Computed values

r²SCAN predicts that Al5Si (#65) has a relative spread of the superconducting gap over the Fermi surface (r2SCAN, with any SOC correction) of 47 %, a London magnetic penetration depth of the defect-free crystal (r2SCAN plus any SOC correction) of 23 nm, a clean-limit coherence length (r2SCAN, with any SOC correction) of 271 nm, an electron–phonon coupling constant times mean square phonon energy (r2SCAN, including any spin–orbit correction) of 436 meV² and an α²F-weighted log-average phonon energy from r2SCAN, including any correction for SOC of 22.1 meV. r²SCAN gives InY3N2 (#194) a relative spread of the superconducting gap over the Fermi surface (r2SCAN, with any SOC correction) of 239 %, a London magnetic penetration depth of the defect-free crystal (r2SCAN plus any SOC correction) of 64 nm, a clean-limit coherence length (r2SCAN, with any SOC correction) of 387 nm, a λ⟨ω²⟩ of 249 meV² and an α²F-weighted log-average phonon energy from r2SCAN, including any correction for SOC of 10.1 meV. r²SCAN gives Zr3YN4 (#221) a relative spread of the superconducting gap over the Fermi surface (r2SCAN, with any SOC correction) of 52 %, a London magnetic penetration depth of the defect-free crystal (r2SCAN plus any SOC correction) of 35 nm, a clean-limit coherence length (r2SCAN, with any SOC correction) of 89 nm, an electron–phonon coupling constant times mean square phonon energy (r2SCAN, including any spin–orbit correction) of 1026 meV² and an ω_log of 30.3 meV. r²SCAN gives Cu2MgSm2 (#127) a relative spread of the superconducting gap over the Fermi surface (r2SCAN, with any SOC correction) of 23 %, a London magnetic penetration depth of the defect-free crystal (r2SCAN plus any SOC correction) of 71 nm, a clean-limit coherence length (r2SCAN, with any SOC correction) of 188 nm, an electron–phonon coupling constant times mean square phonon energy (r2SCAN, including any spin–orbit correction) of 89 meV² and an ω_log of 9.5 meV. r²SCAN gives Ga3Ho2Si (#25) a relative spread of the superconducting gap over the Fermi surface (r2SCAN, with any SOC correction) of 35 %, a London magnetic penetration depth of the defect-free crystal (r2SCAN plus any SOC correction) of 60 nm, a clean-limit coherence length (r2SCAN, with any SOC correction) of 428 nm, an electron–phonon coupling constant times mean square phonon energy (r2SCAN, including any spin–orbit correction) of 112 meV² and an α²F-weighted log-average phonon energy from r2SCAN, including any correction for SOC of 7.7 meV. r²SCAN predicts that SrSi6 (#63) has a relative spread of the superconducting gap over the Fermi surface (r2SCAN, with any SOC correction) of 80 %, a London magnetic penetration depth of the defect-free crystal (r2SCAN plus any SOC correction) of 51 nm, a clean-limit coherence length (r2SCAN, with any SOC correction) of 742 nm, an electron–phonon coupling constant times mean square phonon energy (r2SCAN, including any spin–orbit correction) of 369 meV² and an α²F-weighted log-average phonon energy from r2SCAN, including any correction for SOC of 19.2 meV. r²SCAN predicts that Al12Si (Im-3) has a relative spread of the superconducting gap over the Fermi surface (r2SCAN, with any SOC correction) of 19 %, a London magnetic penetration depth of the defect-free crystal (r2SCAN plus any SOC correction) of 31 nm, a clean-limit coherence length (r2SCAN, with any SOC correction) of 485 nm, an electron–phonon coupling constant times mean square phonon energy (r2SCAN, including any spin–orbit correction) of 367 meV² and an ω_log of 21.5 meV. r²SCAN predicts that niccolite (NiAs) has a relative spread of the superconducting gap over the Fermi surface (r2SCAN, with any SOC correction) of 153 %, a London magnetic penetration depth of the defect-free crystal (r2SCAN plus any SOC correction) of 36 nm, a clean-limit coherence length (r2SCAN, with any SOC correction) of 940 nm, an electron–phonon coupling constant times mean square phonon energy (r2SCAN, including any spin–orbit correction) of 133 meV², an α²F-weighted log-average phonon energy from r2SCAN, including any correction for SOC of 13.5 meV and a depairing critical current density in the clean limit of 8.3 MA/cm².